DFT results

[DFT-LDA] CaAgGe2 (P21/m, monoclinic): volume = 20.1 Å3/atom
[HSE] TiPt (P4/mmm, tetragonal), (110)-oriented surface, 17.7 Å thick layer: electronic density of states near the Fermi level (within about 0.2 eV) = 0.860 states/eV per atom
[HSE] VHf3NbC5 (Imm2), (010) surface, 6.7 Å film: electronic density of states near the Fermi level (within about 0.2 eV) = 0.219 states/eV per atom
[GGA-PBEsol] CaAg4Zn2 (I4/mmm), (100) surface, 10.4 Å film: workfunction = 4.09 eV
[TASK] Ti4In (Immm, orthorhombic), (010)-oriented surface, 7.8 Å thick layer: workfunction = 3.13 eV
[DFT-LDA] K2PbSn2Se4 (C2/m, monoclinic), (010)-oriented surface, 6.2 Å thick layer: VBM depth below vacuum = 4.46 eV
[HSE] Sr4Mg3Zn2 (C2/m, monoclinic), (110)-oriented surface, 8.5 Å thick layer: electronic density of states near the Fermi level (within about 0.2 eV) = 0.804 states/eV per atom
[LAK] TaNbC (P3m1, trigonal): electronic density of states near the Fermi level (within about 0.4 eV) = 0.272 states/eV per atom
[TASK] TaFeTe2 (P3m1, trigonal): electronic density of states near the Fermi level (within about 0.2 eV) = 0.248 states/eV per atom, mean Fermi velocity ⟨v_F⟩ = 1.717 10⁵ m/s, spin polarization near the Fermi level = -98.65 %, maximum atom-resolved spin moment = 1.984 μB
[GGA-PBEsol] SiGe5O12 (Cm) (remark: doubtful: the cell and its end members may not have kept one structure): ΔH_mix relative to SiO2 (Ibam) and GeO2 (Ibam) = 5.317 meV per atom
[r²SCAN+SOC] LaPt4CuGa2 (R-3m, rhombohedral), (11-20)-oriented surface, 8.5 Å thick layer (remark: doubtful: it includes the strain energy of another functional's geometry): E_surf = 1.39 J/m²
[HSE12s] In3SbSe2 (I4/mmm) (remark: doubtful): electronic density of states near the Fermi level (within about 0.4 eV) = 0.248 states/eV per atom
[r²SCAN] ZrSnTe4 (Imma), (110) surface, 11.2 Å film: E_surf = 0.20 J/m²
[r²SCAN+rVV10] PdAuIn2 (Fm-3m, cubic), (110)-oriented surface, 9.4 Å thick layer: workfunction = 4.50 eV
[PBEsol+SOC] FrVTe2 (C2/c, monoclinic), (001)-oriented surface, 5.6 Å thick layer (remark: doubtful: it includes the strain energy of another functional's geometry): E_surf = 0.39 J/m²
[r²SCAN+D3(BJ)] MgVPd14 (P4/mmm, tetragonal), substitutional Ag on the Pd site (Ag_Pd) (site 1 of 5), 1 out of 28 (remark: doubtful: it includes the strain energy of another functional's geometry): ΔE_sub = 0.03 eV